* cubic rocksalt (B1) AlN with zinc and tin substituting 8.33% and 8.33% of the cations, respectively, fully relaxed, single Al40Zn4Sn4N48 SQS: PBEsol (remark: the same calculation in r2SCAN+rVV10 missed its lab check) energy relative to the wurtzite phase 304.2 meV per formula unit
* amorphous In-Zn oxide (In:Zn = 1:5), O atom (bonded to 1 In and 3 Zn; 2.91 Å from the defect) at an O vacancy holding two H (charge 0; as two H on metals; the missing O was bonded to 2 In and 2 Zn; nearest metals Zn at 1.9 Å, In at 2.2 Å, In at 2.5 Å, Zn at 2.7 Å and Zn at 3.6 Å): LAK on r2SCAN geometries (remark: such values missed their lab check; a learned potential made the glass) quadrupole coupling C_Q of ¹⁷O -2.14 MHz
* 4H-SiC(0001), with one H on each top Si atom, etch step (*C)2SiF2 + HF(g) + H2O(g) → (*C)SiF3 + *CH + H2O(g) (HF breaking the Si-C back bond, with H2O as the proton's relay; once the site has reacted with 1 HF), 0.98 nm² cell: r2SCAN+rVV10 (remark: on the hexagonally stacked one of this polytype's two terraces; other bonds change too) highest occupied level of the slab (after the step, with any gaseous product gone, relative to vacuum) -6.45 eV, lowest unoccupied level of the slab (after the step, with any gaseous product gone, relative to vacuum) -3.62 eV, change in the cell's outward dipole (after the step, with any gaseous product gone, from the surface before the step) -0.04 e Å
* a 5-atom Bi cluster on W(110), with half a layer of O in threefold hollows (2×1), lowest form found, unreacted with the surface: r2SCAN+rVV10 (remark: this method missed its lab check; the flat form isn't level) binding energy per atom against isolated adatoms (positive if bound) -0.20 eV, binding energy per atom against free atoms (positive if bound) 2.80 eV, energy to split into adsorbed clusters of 3 and 2 atoms -0.82 eV
* gas-phase dissociation Zr(tBu)(OMe)3 → Zr(OMe)3 + tBu: r2SCAN-D4//ωB97X-D3(BJ) (remark: not checked against measurements) bond dissociation energy at 0 K 2.33 eV
* silicon nitride wet-etch step in which water, aided by H3PO4, cleaves the Si–N bond of Si(NH2)2-NH in the ring cluster model Si(NH2)2NH(SiH2NH)3 in aqueous solution, extra explicit waters: 3, etchant: 1 M, mechanism: associative: ωB97M-V/SMD//B3LYP-D4 (remark: this method missed its lab check; the change with temperature is unreliable; probably overstates the barrier, as another protonated group would leave first; another path, with a much lower barrier, may be taken instead; ωB97M-V's Si-N barriers are far below those from measured etch rates) Gibbs energy barrier at 80 °C (largest rise from the reactants or any minimum reached first) 53.9 kJ/mol, log10 of the Eyring rate per bond in s⁻¹ (80 °C, 1 mol/L of etchant) 4.9, Gibbs energy barrier at 160 °C (largest rise from the reactants or any minimum reached first) 55.3 kJ/mol, log10 of the Eyring rate per bond in s⁻¹ (160 °C, 1 mol/L of etchant) 6.3
* a-La2Si2O7, reaction Si-O + H2 → Si-H + H-O of one molecule with one Si-O bond, for cleavage of one typical Si–O bond of length 1.61 Å, Si center bound to 4 O, departing O bound to 1 Si and 2 La, angles at O of 100° and 143° to the bond: r2SCAN+rVV10 (remark: a learned potential made the glass) calculated gap of the cell at Γ (before the molecule comes) 4.51 eV, calculated gap of the cell at Γ (with the molecule beside it, before it reacts) 4.54 eV
* quartz (SiO2) [P3221], complex of carbon replacing silicon and zirconium replacing silicon (CSi–ZrSi), charge +1, spin 1/2, about C1 symmetry, nucleus: O with 2 Si at 1.60 to 1.63 Å, 2.52 Å from the atom with the most spin: HSE06 principal ¹⁷O hyperfine value (smallest in size) 8.64 MHz, principal ¹⁷O hyperfine value (middle in size) 8.68 MHz, principal ¹⁷O hyperfine value (largest in size) -26.2 MHz, core-polarization part of the isotropic ¹⁷O hyperfine coupling 9.47 MHz
* MoN [Pnma], boron trapped by the molybdenum vacancy, nearest neighbors of B: 3 N: RPBE on rescaled r2SCAN geometries (remark: not checked against measurements) binding energy of interstitial B to the vacancy (positive if they attract, without zero-point energy) 2.34 eV, binding energy of interstitial B to the vacancy (positive if they attract, with zero-point energy from r2SCAN) 2.31 eV
* oxygen vacancy (V_O) in the vicinity of the GeO2/Ge(001) interface, 2.1 Å into the amorphous GeO2 from interface 1, total charge 0, reaction: Ge-Ge + HF → Ge-F + H-Ge: r2SCAN (remark: one path at one site in one model; the reactants have a lower arrangement; not checked against measurements) energy of the initial state relative to the neutral site alone and HF in the gas -0.25 eV
* hydroxylated monoclinic HfO2(001) surface (7.6 bridging OH/nm²), F atom (bonded to Hf of the surface) of reacted ClF3 (split into ClF2 (on Hf and O) and F (on Hf)), adsorbed at an areal density of 0.95/nm²: r2SCAN+rVV10 (remark: other products may be lower) bond length F-Hf (to the surface) 1.98 Å, height above the adsorbate-free surface's top heavy atom 0.8 Å
* Mo [Im-3m], substitutional scandium (ScMo): r2SCAN Bader charge of Sc 1.36 e, magnetic moment of Sc 0 μB, relaxation volume 2.8 Å³, shortest Sc-Mo distance 2.78 Å
* the reaction 4 Ti(CH3)Cl3(g) + Al(CH3)3(g) → TiAl(s) + 3 TiCl4(g) + 7 CH3(g): ωB97M-V with measured sublimation enthalpies and rev-vdW-DF2's formation energy of the solid (remark: this method missed its lab check) reaction enthalpy at 298 K 11.17 eV
* m-HfO2(001) between two Ti3AlC(001) contacts, Al atom (bonded to 1 O at 1.92 Å, 1 C at 2.05 Å and 4 Ti at 2.76 to 3.00 Å; bonded to the added C; in the electrode's outer plane) at interstitial C (0.5 Å outside the electrode's outer plane) in a stack: PBEsol ΔSCF on r2SCAN geometries (remark: atoms' shifts narrowly missed their lab check; one small model of the interface; the stack's own moments are left out; the frozen core made Al's shifts 12% off in test molecules) core-level Al 2p binding-energy shift (relative to the same atom without the defect) 0.20 eV, initial-state part of the Al 2p shift (relative to the same atom without the defect) 0.06 eV, final-state (screening) part of the Al 2p shift (relative to the same atom without the defect) 0.14 eV
* Ge(100)-(2×1), with one H on each dimer atom, recoil ejection of GeH from the surface, kick 25° from the outward normal at a random open azimuth to the group GeH as a whole, which has 3 Ge-Ge bonds to the surface and whose Ge lies 1.45 Å below the highest atom, 1.28 nm² cell at 0 K, one trajectory after a recoil of 7.703 eV: r2SCAN molecular dynamics rise of the GeH (at 13.2 fs) 0.52 Å, rise of the GeH (at 28.33 fs) 1.04 Å, rise of the GeH (at 45.68 fs) 1.51 Å, rise of the GeH (at 69.37 fs) 2.02 Å, rise of the GeH (at 99.1 fs) 2.51 Å, rise of the GeH (at 134.16 fs) 3.01 Å
* gaseous MnCp(C2H4)(CO)2, name: dicarbonyl(cyclopentadienyl)(ethylene)manganese: r2SCAN-D4//ωB97X-D3(BJ) (remark: not checked against measurements; the double hybrid and the other functionals disagree) adiabatic ionization energy 7.07 eV, adiabatic electron affinity (the anion is in loosely held pieces) 0.32 eV